First-principles data

## Ga6AsP2Sb3 in C2/m
DFT (PBEsol) results
bulk modulus K: 73 GPa

## ZnLiNaSe2 in P3m1
DFT (PBEsol) results
bulk modulus K: 36 GPa

## CdPbP2 in I-42d
DFT (r2SCAN) results
bulk modulus K: 56 GPa

## Ga2Mg2S2Se3 in P-3m1
PET-OMat-S+D3(BJ) (machine-learned potential) results
bulk modulus K: 39 GPa

## LaLuSi2O7 in C2
DFT (PBEsol) results
bulk modulus K: 132 GPa

## MgSn2HgTe4 in P2/m
PET-OMat-S (machine-learned potential) results
bulk modulus K: 41 GPa

## InGaAl2AsPSb2 in P1
DFT (PBEsol) results
bulk modulus K: 60 GPa

## NaHg2AlS4 in I-42m
DFT (PBEsol) results
bulk modulus K: 50 GPa

## Ga2Al2InAs5 in Imm2
PET-MAD-S 1.6 (machine-learned potential) results
bulk modulus K: 64 GPa

## Sc2SnSeS3 in Cm
PET-OMat-S (machine-learned potential) results
bulk modulus K: 44 GPa

## YLiO2 in R-3m
MACE-MPA-0 (machine-learned potential) results
bulk modulus K: 93 GPa

## Cd2Cs2BrCl5 in Cm
PET-MAD-S 1.6 (machine-learned potential) results
bulk modulus K: 27 GPa

## ThSrI6 in R-3
DFT (PBEsol) results
bulk modulus K: 11 GPa

## K4Li4SeSTe2 in I4mm
HSEsol+SOC results
bulk modulus K: 25 GPa

## chalcopyrite CuBSe2
PET-OMAD-S (machine-learned potential) results
bulk modulus K: 96 GPa

## Ca2Ba2O2SeTe in P3m1
DFT (PBEsol) results
bulk modulus K: 44 GPa

## NiV2Si2 in Immm
DFT (PBEsol) results
bulk modulus K: 204 GPa

## Sn2AuSrSi in I4mm
rev-vdW-DF2 results
bulk modulus K: 58 GPa

## AuCu2Na3C6 in C2/m
DFT (PBEsol) results
bulk modulus K: 47 GPa

## In2Al2PSb2As in Pmm2
MACE-MPA-0 (machine-learned potential) results
bulk modulus K: 55 GPa

## CuTaMg2 in I4/mmm
PET-OMat-S (machine-learned potential) results
bulk modulus K: 81 GPa

## ordered Li3Sb0.5As0.5 in P4/mmm, (1+1) SL
PET-MAD-S 1.6+D3(BJ) (machine-learned potential) results
bulk modulus K: 39 GPa

## AgCuY in C2/m
DFT (PBEsol) results
bulk modulus K: 92 GPa

## ZnBa3O4 in R-3c
MACE-MPA-0 (machine-learned potential) results
bulk modulus K: 68 GPa